Computed values

compound	space group	method	result
ScCo3C	Pm-3m	r²SCAN	total magnetic moment per atom 0.6 μB per atom
HfZr2N3	P-3m1	linear response in r²SCAN	e-ph coupling parameter λ from the r²SCAN meta-GGA 0.86
Ca3Al2Ge2	Immm	r²SCAN	heat of formation -0.6 eV/atom
Cs2BaBr4	I-42d	a thermal average over PBEsol's bands (fitted to HSE06's, with spin-orbit coupling)	conductivity effective mass of holes from the HSE06 band structure 2.696 m₀
alpha-pentatantalum trisilicide	I4/mcm	r²SCAN+rVV10	incompressibility 229 GPa
AuSbF6	P-1	r²SCAN	incompressibility 16 GPa
TbCd3	P63/mmc	linear response in r²SCAN	electron-phonon coupling constant λ 0.42
VBO4	I-4	r²SCAN+rVV10	heat of formation -2.5 eV/atom